formula  case  method  remark  result
wurtzite ZnO with Ca on 16.7% of the cation sites  stress-free, one quasi-random Zn40Ca8O48 cell, uniform polarization reversal through the layered hexagonal structure  r²SCAN+rVV10  not checked against measurements  energy barrier to polarisation reversal, ΔEb 81.7 meV per formula unit; energy offset of the reversed-polarization state from the starting state, without dopant migration 0.7 meV per formula unit; spontaneous polarization Ps (half the switched charge along c) 75.7 μC cm⁻²
diffusion of the interstitial O along the coincidence interface of tetragonal MoSi2(110) with Si-terminated 3C-SiC(111)  matched at 4:9 surface cells, rotated by 0.1°, SiC strained by -2% and -2.3%  RPBE  the same calculation in r2SCAN missed its lab check; an idealized interface  segregation energy of the defect from the MoSi₂ lattice interior (negative = trapped at the boundary) -4.05 eV